Crystal & Symmetry & Functional & Volume [Å³ per atom] \\
\hline
Fe$_{3}$Cu & Cmmm & DFT-r2SCAN & 11.7 \\